DFT results

## a-Al$_{2}$O$_{3}$ (7.2 OH/nm²), O atom (in CH3O3S; bonded to S, and to Al of the surface) of reacted MeSO3H (split into CH3O3S (on Al) and H (on O)), adsorbate coverage of 0.90 per nm²
r2SCAN ΔSCF on r2SCAN+rVV10 geometries results
remark: not checked against measurements; one small patch, and a learned potential made the glass; the surface is metastable, as it has a lower form; other products may be lower
core-level shift (CLS) of O 1s with respect to O bound to S in the free methanesulfonic acid molecule: -0.73 eV
initial-state part of the O 1s shift (relative to O bonded to S in gaseous MeSO3H): 0.38 eV
final-state (screening) part of the O 1s shift (relative to O bonded to S in gaseous MeSO3H): -1.11 eV

## amorphous In-Ga-Zn-O (In:Ga:Zn = 2:1:1), O atom (neighbours Ga at 1.85 Å (which has 4 O), In at 2.10 Å (5 O), In at 2.17 Å (5 O); 2.63 Å from the defect) at an O vacancy holding one H (charge +1; as H on metal; the missing O was bonded to 2 In and 2 Zn; nearest metals Zn at 1.8 Å, Zn at 2.0 Å, In at 2.3 Å, In at 2.6 Å and Ga at 3.4 Å)
r2SCAN ΔSCF results
remark: not checked against measurements; a learned potential made the glass; without the cell's charged background, about 0.2 eV higher per unit of positive charge
O 1s chemical shift in binding energy, referenced to the average of all O sites in the defect-free film: 0.60 eV